DFT results

Compound & Symmetry & Method & Remark & Formation energy [eV/atom] & expt. \\
\hline
diindium tritelluride & #11 & rev-vdW-DF2 & doubtful: it includes the strain energy of another functional's geometry & -0.23 & In2Te3 (β, F-43m): formation enthalpy = -199 kJ/mol, or -0.412 eV/atom \\
Cu$_{2}$InAlSe$_{3}$S & #1 & PET-MAD-S 1.6 (machine-learned potential) & - & -0.69 & - \\
RhCu2Al & F-43m & PET-OMat-S (machine-learned potential) & - & -0.38 & - \\
Sc$_{6}$Sn$_{2}$N & #225 & DFT-LDA & - & -1.01 & - \\